LuCo3B2 (space group P6/mmm), neutral H interstitial, 36-atom supercell, referenced to the pure elements | r2SCAN+rVV10 | formation energy: 0.1 eV
Ti2TaAl3 (space group Cmmm), (010) slab, 5.9-Å-thick slab | HSE (remark: doubtful: it includes the strain energy of another functional's geometry) | γ_surf: 1.9 J/m^2